crystal; case; functional; remark; lower bound on the orders of magnitude by which uptake is faster on Mo(110) than on SiO2 at 250 °C; upper estimate of log10 of the uptake rate on Mo(110) relative to SiO2 at 250 °C
pristine Mo(110) compared to a-SiO2 with a surface OH density of 4.1 per nm²; "initial uptake of bis(tert-butylimido)bis(dimethylamido)molybdenum after the inhibitor (dimethylamino)trimethylsilane (100 Pa; a full layer wherever it stays), p_precursor = 10 Pa"; transition-state theory on rev-vdW-DF2//r2SCAN+rVV10 (no better than guessing on published processes); "this method missed its lab check on sticking probabilities; first steps on ideal surfaces, not a film's selectivity; one patch of a glass that a learned potential made; the limits are for a further step that takes 1 s or no time; the slab has a lower form; this approach missed its lab check on selectivity; uptake on Mo(110) may be too low; uptake on SiO2 is rough"; 14.1; 15.2